Crystal  Symmetry  System  Functional  Average transverse strain [%]
Al₃PAs₂  P6₃mc  -3% [11̄00] uniaxial strain  DFT (r2SCAN)  0.740
Rh₉Ta₂Zr  P3̄m1  +1% [112̄0] uniaxial strain  DFT (r2SCAN)  -0.247
SnHgSr  P6₃mc  +1% [0001] uniaxial strain  DFT (r2SCAN)  -0.222
HgNa₂SiS₄  I4̄2m  -3% [110] uniaxial strain  hybrid DFT (HSE06)  0.697
tetragonal scheelite VBiO₄  I4₁/a  -1% [001] uniaxial strain  DFT (r2SCAN)  0.305
ZrHfSe₃Te  P3m1  -0.75% [11̄00] uniaxial strain  r2SCAN+D3(BJ)  0.152
Pd₃W  I4/mmm  +1% [110] uniaxial strain  DFT (r2SCAN)  -0.311
Ni₂PdMoGe₂  P4mm  -1.5% [001] uniaxial strain  DFT (r2SCAN)  0.637
Al₂GaIn₂N₅  R3m  -1% [11̄00] uniaxial strain  DFT (r2SCAN)  0.268
RhLaP  I4₁md  -2.4% [110] uniaxial strain  DFT (r2SCAN)  0.798
Hf2TaSe4Te2  P3m1  -0.5% uniaxial strain along [1-100]  r2SCAN+D3(BJ)  0.102
SnTi₂Sr₃O₉  P3̄m1  -2.4% [112̄0] uniaxial strain  DFT (r2SCAN)  0.628
LN-type TiZnO₃  -  -1.6% [11̄00] uniaxial strain  DFT (r2SCAN)  0.555
AlN  P4₂/mnm  +3% [110] uniaxial strain  DFT (r2SCAN)  -0.546
Ti₃S₃Se₂Te  R3  +1.2% [0001] uniaxial strain  r2SCAN+D3(BJ)  -0.076
WGe₂  I4/mmm  +1% [110] uniaxial strain  DFT (r2SCAN)  -0.138
chalcopyrite CuBSe₂  -  +1.5% [110] uniaxial strain  DFT (r2SCAN)  -0.393
In2Al2P3As  R3m  +2% uniaxial strain along [0001]  DFT (r2SCAN)  -0.420
ordered ZnS₀.₅Se₀.₅  P3m1  +0.75% [0001] uniaxial strain  DFT (r2SCAN)  -0.167
4H-Ag  P6₃/mmc  +2.4% [112̄0] uniaxial strain  DFT (r2SCAN)  -0.813
ordered InSe₀.₇₅S₀.₂₅  R3m  +1% [112̄0] uniaxial strain  r2SCAN+D3(BJ)  -0.287
Ru2Rh4In5Ga  I4mm  +1% uniaxial strain along [110]  DFT (r2SCAN)  -0.347
ZnTe  P6₄22  -0.8% [11̄00] uniaxial strain  DFT (r2SCAN)  0.200
InAgSe₂  R3̄m  +0.75% [11̄00] uniaxial strain  DFT (r2SCAN)  -0.236